Calculated properties

Crystal, Symmetry, System, Functional, Remark, Result
"methylated a-SiO2 representing SiOCH, with surface densities of 2.8 nm⁻² for Si-CH3 and 1.4 nm⁻² for OH", -, "bis(2,4-dimethylpentadienyl)ruthenium adsorbed, 1.45 nm² cell", r2SCAN+rVV10, not checked against measurements; one patch of a glass that a learned potential made; the slab may have a lower form, energy change on adsorption of the intact molecule (negative if bound) -0.93 eV
a-InGaZnO (In:Ga:Zn = 1:1:2), -, "O atom (of a hydroxyl; neighbours Zn at 1.95 Å (which has 4 O), Zn at 2.13 Å (4 O), In at 2.22 Å (6 O); H at 0.996 Å; 1.0 Å from the defect) at interstitial H (charge -1; as a hydroxyl; nearest metals Zn at 2.3 Å, Zn at 2.4 Å, In at 2.5 Å, Ga at 2.6 Å and Ga at 2.8 Å)", HSE06 on r2SCAN geometries, "such values missed their lab check; a learned potential made the glass; it may ionize in a larger cell; metals trap two of the electrons, and in HSE06 such forms are almost never as stable as charge +1", oxygen-17 quadrupolar coupling C_Q -4.44 MHz; quadrupolar asymmetry parameter ηQ 0.60
a 2-atom Pd cluster on graphene, -, "lowest form found, unreacted with the surface", r2SCAN+rVV10, this method missed its lab check, "−E_form per atom of the adsorbed cluster, relative to isolated adatoms (positive = stable) 0.30 eV; dissociation energy for loss of one atom as an isolated adatom 0.60 eV; average binding energy per atom of the supported cluster, free-atom reference (positive = bound) 1.82 eV"
bare (110) face of tungsten, -, "reaction [C2H3O2]* + AlMe3 → Me* + [C2H3O2]AlMe2* (AlMe3 = trimethylaluminium) at a full inhibitor layer of acetic acid (bound by AcOH → C2H3O2* + ½ H2; 7.4 per nm²), 1.48 nm² cell", rev-vdW-DF2//r2SCAN+rVV10, not checked against measurements, ΔE_rxn (separated reactants → adsorbed products) 0.80 eV
beta-Si3N4, P63/m, "N on Si's site, charge -1, C1 symmetry, local vibrational mode: the 2nd highest of 2 found about its light atoms, mostly of atoms other than the defect's N, in a phonon gap", r2SCAN, "its lab check passed, but had no case like this; the defect has a further local mode, which wasn't calculated", ν_harm(¹⁵N) − ν_harm(¹⁴N) for isotopic substitution of the defect N -1.6 cm^-1; ¹⁴N → ¹⁵N isotope shift of the harmonic frequency for an N atom 1.37 Å from the defect N atom -12.2 cm^-1
sodium–yttrium neutral-atom pair in isolation, -, "lowest electronic state found, relative to the separate atoms", scalar-relativistic r2SCAN, not checked against measurements, interaction energy at a separation of 3 Å -0.211 eV
dissociative electron attachment to gas-phase BH(NH2) forming NH2⁻ and BH, -, -, B2GP-PLYP-D3(BJ)//ωB97X-D3(BJ), not checked against measurements, thermochemical threshold at 0 K 4.48 eV
InGaZnO4, P2/m, "F on O's site next to interstitial F, Ga and Zn ordered in rows, charge +1, spin 1/2, on the O site with 2 Ga and 2 Zn at a mean 1.99 Å, about C1 symmetry, nucleus: In with 6 O at 2.16 to 2.23 Å, 5.15 Å from the atom with the most spin", HSE06, -, ¹¹⁵In nuclear quadrupole coupling constant 188 MHz; electric field gradient asymmetry parameter 0.52; net unpaired spin inside the atomic Voronoi polyhedron -0.001 electrons; Np↑ − Np↓ in the atom's PAW sphere -0.001 electrons
BN, F-43m, "Zn on B's site, charge -1, no free-carrier scattering, 1e20 defects/cm³", HSE06 (partly with r2SCAN force constants) + T-matrix and Boltzmann transport, the same calculation in r2SCAN missed its lab check on dopants that give free carriers; the defect's scattering is probably a little low, phonon thermal conductivity at 300 K with defect-induced force-constant changes but no mass difference 545 W/(m·K)
(2×2)-O_hcp/Ru(0001) at θ_O = 0.25, -, "surface Ru atom (bonded to O and 9 Ru, and to C of the adsorbate; 1.0 Å below the adsorbate-free surface's top heavy atom) beside the adsorbed product of the step Ru(EtCp)2 → Ru(EtCp)* + EtCp*, coverage 0.99 per nm²", r2SCAN ΔSCF on r2SCAN+rVV10 geometries, "its lab check passed, but had no case like this; the product may have lower forms", "EB(Ru 3d5/2) (EF = 0, calibrated to one experimental line) 279.91 eV; Ru 3d5/2 CLS relative to the substrate component -0.09 eV; Ru 3d5/2 initial-state shift vs. the substrate line -0.03 eV; final-state relaxation term in BE(Ru 3d5/2) − BE(substrate Ru 3d5/2) -0.06 eV"
Si0.5Ge0.5(100)-(2×1) slab with one H adsorbed on each atom of the surface dimers, -, "reaction Si-H* + BCl3 → Si-Cl* + BHCl2, 1.22 nm² cell, gas at 10 Pa", transition-state theory on optB88-vdW//r2SCAN+rVV10, r2SCAN+rVV10 missed its lab check on sticking probabilities; one random arrangement of the alloy; with estimated vibrations, "log10 of the surface reaction rate constant relative to the adsorbed state, k in s⁻¹, T = 250 °C 6.2"
8-formula-unit anatase TiO2 cell containing 1 Er_Ti and 1 F_O, -, "lowest arrangement found, stress-free, space group Cmm2", r2SCAN+rVV10, not checked against measurements, average distance from Ti to its bonded neighbors 1.937 Å; shortest Ti–X bond (X = any bonded atom) 1.863 Å; Ti effective coordination number 5.8; largest titanium shift from the ideal position 0.27 Å; average distance from Er to its bonded neighbors 2.194 Å; shortest Er–X bond (X = any bonded atom) 2.106 Å
substitutional Hf on the Al site at the 180° domain wall lying in the (10-10) plane of wurtzite AlN, -, "the zigzag inversion boundary IDB*, charge +1, one defect per 185 Å² of wall, wall moving held flat", PBEsol on r2SCAN+rVV10 geometries, "not checked against measurements; uncorrected for its images' field, which can attract the wall", "energy barrier for the DW to step through the point defect, easy direction of motion 5.130 eV; activation energy for the domain wall to step through the defect (harder direction) 5.139 eV; overall activation energy for the domain wall to cross the defect, easier direction 5.625 eV; overall activation energy for the domain wall to cross the defect, harder direction 5.625 eV"
gas-phase TiCl4(OH2) fragmenting into TiCl3(OH2) and atomic chlorine, -, -, r2SCAN-D4//ωB97X-D3(BJ), not checked against measurements, "bond strength (BDE, 0 K) 3.66 eV"
"Al0.75Sc0.25N (wurtzite), Ca content 4.17% and Si content 4.17% of cation sites", -, "stress-free, one quasi-random Al32Sc12Si2Ca2N48 cell", LDA, the same calculation in r2SCAN+rVV10 missed its lab check, "thickness-extensional coupling factor squared, k_t² 18.1 %"
dissociation H2O2 ⇌ HO2⁻ + H⁺ in water, -, "ligand, in any protonation state: peroxide", ωB97M-V/C-PCM//B3LYP-D4 with no outer waters and a literature proton hydration energy, the same calculation in ωB97M-V/SMD missed its lab check, acid dissociation exponent at 25 °C 21.8
gaseous TiI4, -, name: titanium tetraiodide, binary-encounter-Bethe (BEB) theory on Hartree-Fock orbitals with an ωB97M-V threshold, not checked against measurements; Hartree-Fock's electronic state may differ from DFT's, maximum total electron-impact ionization cross section 23.4 Å²; electron energy at the ionization cross section maximum 56 eV
gas-phase reaction Al(CH3CH(CH2)CH3)2(acac) → Al(CH3C(O)CHC(CH2)O)(CH3CH(CH2)CH3) + CH3CH(CH3)CH3, -, acac: acetylacetonate, transition-state theory on CCSD(T)//PBE0-D3(BJ) with Lindemann falloff, the same calculation in ωB97M-V missed its lab check on main-group rates, log10 of the rate constant in s⁻¹ at 300 °C in 100 Pa of N2 -7.9
pristine α-Al2O3(0001), -, "surface O atom (bonded to 5 Al; 2.2 Å below the adsorbate-free surface's top heavy atom; one of 2 alike) beside reacted AlHMe2 (split into CH3Al (on O), H (on Al) and CH3 (on Al)), coverage 0.73 per nm²", r2SCAN+rVV10, other products may be lower, d_min(O–Al) 1.86 Å; maximum bond distance r_max(O–Al) 2.12 Å
the gas-phase dissociative electron attachment e⁻ + WCl(NH2) → WCl⁻ + NH2, -, -, ωB97M-V//ωB97X-D3(BJ), not checked against measurements; a ground state's spin is unsure, thermochemical threshold at 0 K 2.51 eV
nickel–rubidium neutral-atom pair in isolation, -, "lowest electronic state found, relative to the separate atoms", scalar-relativistic PBE0, not checked against measurements, interaction energy at a separation of 0.25 Å 10536.0 eV; interaction energy at a separation of 0.3 Å 6929.0 eV; interaction energy at a separation of 0.35 Å 4584.2 eV; interaction energy at a separation of 0.4 Å 3171.1 eV; interaction energy at a separation of 0.45 Å 2279.5 eV; interaction energy at a separation of 0.5 Å 1663.5 eV
Al3Nb, No. 139, "(110) surface, D022 structure, 16.3 Å slab, relaxed in the 1×1 cell, cut between atomic planes 1.35 Å apart, with Al outermost on one side and Nb and Al on the other, on the side cut with Nb and Al outermost, for the outermost Al atom", r2SCAN, r2SCAN probably overstates the clean faces' magnetism, z − z_bulk (z along the outward surface normal) 1.35 Å; displacement parallel to the surface from the ideal bulk site 2.58 Å; Bader charge 0.07 e; nearest-neighbor Al-Al distance 2.641 Å
CuAu-type In0.5Ga0.5As, -, "Ga on the As site, net spin 0 μB at charge 0 and 1 μB at charge -1", DD-r2SCAN, "such barriers missed their lab check, and real ones can be far lower", "classical barrier for electron capture at charge state 0 (configuration-coordinate diagram) 0.01 eV; ΔEb for e⁻ capture (Marcus), initial charge state 0 0.01 eV; Marcus activation energy for hole capture by the defect in charge state -1 0.13 eV"
Pt2LaB2C, No. 139, r2SCAN structure, HSE06, -, ballistic conductance per unit area across the (001) plane 0.628 ×10¹⁵ S/m²; ballistic conductance per unit area across the (100) plane 0.519 ×10¹⁵ S/m²; ballistic conductance per unit area across the (110) plane 0.541 ×10¹⁵ S/m²; ballistic conductance per unit area across the (101) plane 0.542 ×10¹⁵ S/m²; ballistic conductance per unit area across the (111) plane 0.557 ×10¹⁵ S/m²